DFT-r2SCAN run on chalcopyrite cadmium germanium phosphide (#122), Co-for-Cd substitution (Co_Cd), 1 in 10 finished: net spin magnetic moment per cell = 3 μ_B, maximum spin magnetic moment on a single atom = 2.171 μ_B
SOGGA run on wurtz-stannite Cu2CdSiS4, Fe-for-Si substitution (Fe_Si), 1 in 4 finished: net spin magnetic moment per cell = 4.001 μ_B, maximum spin magnetic moment on a single atom = 3.178 μ_B
DFT (LDA) run on LiTi3O6 (#146), neutral Ti vacancy (V_Ti) (site 3 of 3), 40-atom cell finished: net spin magnetic moment per cell = 0.001 μ_B, maximum spin magnetic moment on a single atom = 0.000 μ_B
r2SCAN+rVV10 run on NaBa3RuO6 (#167), Co-for-Ru substitution (Co_Ru), 1 in 4 (remark: not the ground state) finished: net spin magnetic moment per cell = 11 μ_B, maximum spin magnetic moment on a single atom = 1.758 μ_B
TASK run on NaICl2 (#166), Te-for-I substitution (Te_I), 1 in 7 finished: net spin magnetic moment per cell = 1 μ_B, maximum spin magnetic moment on a single atom = 0.420 μ_B
DFT-PBEsol run on Sr2GeO4 (strontium orthogermanate) (#14), Ga-for-Ge substitution (Ga_Ge), 1 in 4 finished: net spin magnetic moment per cell = 1 μ_B, maximum spin magnetic moment on a single atom = 0.492 μ_B
DFT (LDA) run on Al2Ge2O7 (#11), neutral Ge vacancy (V_Ge) (site 1 of 2), 44-atom cell (remark: doubtful: the run may have ended in a false, metastable or unconverged electronic or spin state) finished: net spin magnetic moment per cell = 0.000 μ_B, maximum spin magnetic moment on a single atom = 0.000 μ_B
mBEEF run on MgMnC2O6 (R-3), neutral C vacancy, 40-atom cell finished: net spin magnetic moment per cell = 16 μ_B, maximum spin magnetic moment on a single atom = 4.496 μ_B
DFT-PBEsol run on Cd4Zn4S7Te (#6), neutral Cd vacancy (V_Cd) (site 4 of 4), 32-atom cell (remark: doubtful: the moment doesn't fit the electron count, so bands are partly filled on this k-mesh) finished: net spin magnetic moment per cell = 1.202 μ_B, maximum spin magnetic moment on a single atom = 0.137 μ_B
HSEsol run on MoV3Se8 (#6), neutral vanadium vacancy (Vac_V) (site 1 of 3), 24-atom cell finished: net spin magnetic moment per cell = 2.659 μ_B, maximum spin magnetic moment on a single atom = 1.315 μ_B
r2SCAN50 run on Li2TaNbO6 (Pmm2), neutral O vacancy (next to 2 Li and 2 Nb), 40-atom cell (remark: doubtful) finished: net spin magnetic moment per cell = 2 μ_B
revTPSS run on Zr3GeO8 (#121), La-for-Zr substitution (La_Zr) (4-fold site), 1 in 6 finished: net spin magnetic moment per cell = 1 μ_B, maximum spin magnetic moment on a single atom = 0.109 μ_B
DFT-r2SCAN run on Pb2VO2F5 (P-1), Al substituting for Pb (site 1 of 2), 1 in 8 finished: net spin magnetic moment per cell = 1 μ_B, maximum spin magnetic moment on a single atom = 0.794 μ_B
HLE17 run on cubic perovskite rubidium calcium hydride, Y-for-Ca substitution (Y_Ca), 12.5% Y finished: net spin magnetic moment per cell = 1 μ_B, maximum spin magnetic moment on a single atom = 0.404 μ_B
DFT-PBEsol run on PbBrI (#62), In-for-Pb substitution (In_Pb), 1 in 8 (remark: doubtful: the moment doesn't fit the electron count, so bands are partly filled on this k-mesh) finished: net spin magnetic moment per cell = 0.788 μ_B, maximum spin magnetic moment on a single atom = 0.233 μ_B
HISS run on Ag3CuCo2Sn2 (#166), neutral Co vacancy (V_Co), 32-atom cell (remark: doubtful) finished: net spin magnetic moment per cell = 13.19 μ_B